We ran r2SCAN meta-GGA on a free-standing 0.48 nm diameter [110] nanowire of Au (Fm-3m) (3 atoms per repeat, 300 K, current along the wire) (remark: not checked against measurements) and found that its ballistic conductance Gb is 3.00 G₀, its ballistic Landauer conductance per cross-sectional area G/A is 1.29 ×10¹⁵ S/m², its ratio of ballistic conductance per cross-sectional area to that of the bulk is 1.43 and its relative conductivity σ/σ_bulk (constant-τ approximation, same τ for both) is 1.16. We ran r2SCAN meta-GGA on Cu interstitial in a-Ga₂O₃ (average of the lowest-energy sites of the cells) (remark: not checked against measurements; a learned potential made the glass) and found that its double donor level (2+/+) above Ev is 1.76 eV. When one CH4 molecule in low-density non-crystalline SiO₂ (guest at the saddle point in one glass model's migration bottleneck, inside a ring with 9 Si and 9 O members, centred 2.62 Å from the nearest atom before gas insertion, tightest contact H to O 2.24 Å) is calculated with r²SCAN+rVV10 (remark: the glass is a bond-switching model), the net Bader charge on the molecule is 0.01 e, the maximum bond length in the molecule is 1.092 angstrom, the largest single-atom displacement of the glass network is 0.22 angstrom and the strain energy of the glass network is 0.10 eV. We ran r2SCAN meta-GGA on the (10-11) surface of Al2O3 (R-3c) (corundum-type structure, 15.7 Å slab, relaxed in the 1×1 cell, cut between atomic planes 0.44 Å apart, with O outermost on both sides, for the Al atom 1.14 Å below the outermost atom) and found that its outward relaxation relative to the bulk-terminated position is 0.15 angstrom, its magnitude of the lateral shift from the unrelaxed bulk position is 0.44 angstrom, its Bader effective charge Q is 2.48 e and its shortest aluminum-oxygen distance is 1.728 angstrom. When gaseous SnCl2Br (name: bromodichlorotin) is calculated with binary-encounter-Bethe (BEB) theory on Hartree-Fock orbitals with an ωB97M-V threshold (remark: not checked against measurements), the total ionisation cross section σ_ion for 70 eV electrons is 13.3 Å², the total ionisation cross section σ_ion for 100 eV electrons is 12.6 Å², the total ionisation cross section σ_ion for 200 eV electrons is 9.47 Å², the total ionisation cross section σ_ion for 500 eV electrons is 5.33 Å² and the total ionisation cross section σ_ion for 1000 eV electrons is 3.17 Å². We ran LAK on r²SCAN geometries on a Zn atom (with a share of the trapped electrons; neighbours O at 1.99, 1.99 and 2.19 Å; nearest metal In at 2.55 Å; 1.61 Å from the defect) at an O vacancy holding one H (charge -1; as H on metal; the missing O was bonded to 3 In and 1 Zn; nearest metals Zn at 1.6 Å, In at 1.9 Å, In at 2.4 Å, In at 2.4 Å and Ga at 3.5 Å) in a-InGaZnO₄ (remark: such values missed their lab check; a learned potential made the glass; metals trap two of the electrons, and in HSE06 such forms are almost never as stable as charge +1) and found that its ⁶⁷Zn NMR quadrupolar coupling parameter C_Q is 27.7 MHz and its quadrupolar asymmetry parameter ηQ is 0.41. We ran HSE06 on r²SCAN geometries on a Zn atom (bonded to 4 O; 3.26 Å from the defect) at interstitial H (charge -1; as H on metal; nearest metals In at 1.8 Å, In at 1.9 Å, Zn at 2.2 Å, Zn at 2.9 Å and Zn at 3.2 Å) in amorphous phase of In-Ga-Zn-O with 1:1:2 cation stoichiometry (remark: such values missed their lab check; a learned potential made the glass; usually not the lowest form at this charge; includes a lasting rearrangement of the glass) and found that its ⁶⁷Zn NMR quadrupolar coupling parameter C_Q is 20.5 MHz. When RuAl (CsCl prototype), Σ5 (310)[001] symmetric tilt GB, Zn on Al site (Al substitutional site, 0.9 Å off the boundary plane, 1 solute/0.84 nm²) is calculated with r2SCAN meta-GGA (remark: not checked against measurements), the solute segregation energy, referenced to a substitutional site in bulk RuAl (negative values favour segregation) is -0.46 eV. When an isolated pair of neutral Li and Ir atoms (lowest electronic state found, classical scattering by the repulsive part of the potential, by centre-of-mass energy) is calculated with scalar-relativistic LDA (remark: not checked against measurements), the momentum-transfer cross section at 100 eV is 2.01 Å², the momentum-transfer cross section at 300 eV is 1.13 Å², the momentum-transfer cross section at 1000 eV is 0.525 Å² and the momentum-transfer cross section at 3000 eV is 0.224 Å². When H2 adsorbed on Mo(110), with half a layer of O in threefold hollows (2×1) (1.12 nm² cell) is calculated with r²SCAN+rVV10, the change in the cell's dipole moment on adsorption (positive if its positive end points outward) is 0.05 e Å, the work function change ΔΦ on adsorption is -0.09 eV, the zero-point energy (ZPE) contribution to the adsorption energy is 0.11 eV and the adsorption entropy ΔS_ads at 250 °C and 1 bar, harmonic approximation is -119 J/(mol K). When Ru at an interstitial site in zinc-blende InP is calculated with r²SCAN+rVV10 (remark: this charge state isn't settled), the shortest Ru–P separation, defect charge +2 is 2.32 angstrom and the shortest Ru–P separation, defect charge +1 is 2.33 angstrom. We ran HSE06 hybrid DFT on N on the Si site in β-Si₃N₄ (charge 0, spin 1/2, about C1 symmetry, nucleus: Si with 4 N at 1.71 to 1.79 Å, 2.8 Å from the atom with the most spin) and found that its net unpaired spin inside the atomic Voronoi polyhedron is 0.007 electrons, its PAW-sphere s spin population of the atom is 0.002 electrons, its PAW-sphere p spin population of the atom is 0.004 electrons and its atomic d spin population ρd (PAW sphere) is 0.002 electrons. When B on Zr's site in monoclinic ZrO2 (P21/c) (charge -1, B relaxed off the site, like an interstitial beside a vacancy, no free-carrier scattering, 1e20 defects/cm³, averaged over directions) is calculated with HSE06 (partly with r²SCAN force constants) + T-matrix and Boltzmann transport (remark: the same calculation in r2SCAN missed its lab check on dopants that give free carriers; the defect's scattering is probably a little low; the host's anharmonic force constants fit less well than usual), the phonon thermal conductivity at 300 K with mean free paths limited to 20 nm by boundary scattering is 4.31 W/m-K, the phonon thermal conductivity at 300 K with mean free paths limited to 100 nm by boundary scattering is 6.08 W/m-K and the phonon thermal conductivity at 300 K with mean free paths limited to 1000 nm by boundary scattering is 8.01 W/m-K. We ran ωB97M-V//ωB97X-D3(BJ) on the gas-phase dissociation Ag(CNMe)⁻ (in loosely held pieces) → Ag + CNMe⁻ (as loosely held pieces) (CNMe: methyl isocyanide) (remark: not checked against measurements) and found that its 0 K dissociation energy is 1.76 eV. We ran r²SCAN+rVV10 on tetragonal (P42/nmc) ZrO2 with La on 6.25% of the cation sites, Ga on 6.25% of the cation sites and compensating vacancies on 3.12% of the O sites (stress-free, one quasi-random Zr28La2Ga2O62 cell) (remark: the tetragonal cell is distorted, and is tetragonal only on average) and found that its mean Born effective charge on La atoms is 4.22 e, its mean Born effective charge on Zr atoms is 5.35 e, its mean Born effective charge on Ga atoms is 3.14 e and its mean Born effective charge on O atoms is -2.65 e. We ran PBEsol on r²SCAN geometries on a primary O recoil in HfO₂ (192-atom monoclinic baddeleyite cell at 0 K, a < b < c setting, β = 99°, one event with 20.6 eV transferred to an atom bound to 4 Hf, knocked approximately 3° away from [001] and 50° away from a bonded neighbour, with the O atom 2.6 Å ahead lying 0.2 Å off the initial line of flight) (remark: not checked against measurements) and found that its stored energy E_stored of the displacement damage after structural relaxation is 5.17 eV. We ran HISS on the H interstitial near the Al₂O₃/4H-SiC(0001) interface (4.8 Å into the 4H-SiC from interface 2, the C face, (000-1), of 4H-SiC against Al2O3, bonded to 1 C + 1 Si at charge +1, bonded to 3 Si at charge -1) (remark: one site in one model; shallow levels aren't counted) and found that its favoured charge state with the Fermi energy at the 4H-SiC VBM is 1 e and its thermodynamically stable charge state with the Fermi level at the 4H-SiC CBM is -1 e. When a substitutional Br impurity in cubic diamond (C) is calculated with DD-RSH-CAM, the triple donor level (3+/2+) above Ev is 0.62 eV, the triple donor level (3+/2+) below Ec is 4.94 eV, the double donor level (2+/+) above Ev is 1.73 eV, the double donor level (2+/+) below Ec is 3.83 eV, the donor level (+/0) above Ev is 3.20 eV and the donor level (+/0) below Ec is 2.36 eV. When the gas-phase reaction Hf(NHtBu)(OMe)3 → Hf(OMe)3 + NHtBu is calculated with ωB97M(2)//PBE0-D3(BJ) (remark: not checked against measurements), the bond strength as the dissociation enthalpy at T = 298 K is 411.5 kJ/mol. When Si-terminated hexagonal MoSi₂(101̄1) with adsorbed CH₃N is calculated with r²SCAN+rVV10//rev-vdW-DF2 (remark: the same calculation in rev-vdW-DF2 missed its lab check), the formation energy (gas-phase references: CH₄, NH₃, H₂) is 0.30 eV. When MoO2Br2 adsorbed on clean (100)-oriented TiN surface (A = 1.16 nm², P = 10 Pa) is calculated with transition-state theory on r²SCAN+rVV10 (remark: not checked against measurements), the log10 of the equilibrium fractional coverage of the molecular (non-dissociated) precursor state at 250 °C, ignoring its reactions is 0.0. When the insertion SiH₄(g) + GeH₂(g) → GeH₃SiH₃(g) is calculated with ωB97M-V//ωB97X-D3(BJ), the heat of reaction ΔH at 298 K is -165.7 kJ/mol, the Gibbs free energy change for the reaction at 100 °C and 1 bar is -115.6 kJ/mol, the Gibbs free energy change for the reaction at 200 °C and 1 bar is -102.3 kJ/mol, the Gibbs free energy change for the reaction at 300 °C and 1 bar is -89.2 kJ/mol and the Gibbs free energy change for the reaction at 400 °C and 1 bar is -76.2 kJ/mol. We ran HSE06 on r²SCAN geometries on an O atom (bonded to 4 Zn; 2.38 Å from the defect) at interstitial H (charge +1; as a hydroxyl; nearest metals Zn at 2.6 Å, Zn at 2.6 Å, In at 2.6 Å, Zn at 2.8 Å and Zn at 2.8 Å) in amorphous phase of In-Ga-Zn-O with 5:1:6 cation stoichiometry (remark: such values missed their lab check; a learned potential made the glass; includes a lasting rearrangement of the glass) and found that its C_Q (e²qQ/h) of ¹⁷O is 2.73 MHz. When random vacancies on the Ti sublattice of tetragonal Al₃Ti (#139) (D0₂₂ structure, 6.2 defects per 100 lattice sites, i.e. 25% of the Ti sublattice, static lattice, directionally averaged) is calculated with r²SCAN + Kubo-Greenwood on PBEsol geometries (remark: not checked against measurements), the electrical resistivity in the T → 0 limit is 135 μΩ·cm and the residual resistivity per unit defect concentration is 22 μΩ cm per % of sites.